Simulation summary

Co3RhAl4 (space group P4/mmm) / r²SCAN / magnetic moment: 0.03 μB/atom
Al2Pd9V (space group P4/mmm) / r²SCAN / magnetic moment: 0.00 μB/atom
Mn5Ge3Br16 (space group Cm) / r2SCAN+U+rVV10 / magnetic moment: 0.21 μB/atom
V2TiCrO6 (space group R3) / r2SCAN+U / magnetic moment: 0.00 μB/atom
ScCu2GdO4 (space group P-3m1) / r²SCAN / magnetic moment: 0.00 μB/atom
Ga6Fe6Yb (space group Immm) / r²SCAN / magnetic moment: 0.95 μB/atom
Zn2AgMn (space group P4/mmm) / r²SCAN / magnetic moment: 0.00 μB/atom
Cs2USe3 (space group Cmcm) / r2SCAN+rVV10 / magnetic moment: 0.00 μB/atom
IrFe8 (space group I4/mmm) / r²SCAN / magnetic moment: 2.50 μB/atom
GdBaO2 (space group R-3m) / r²SCAN / magnetic moment: 0.00 μB/atom
Zn2MnBa2As2O2 (space group I4/mmm) / r²SCAN / magnetic moment: 0.00 μB/atom
NiCo3P2 (space group Pmc21) / r²SCAN / magnetic moment: 0.00 μB/atom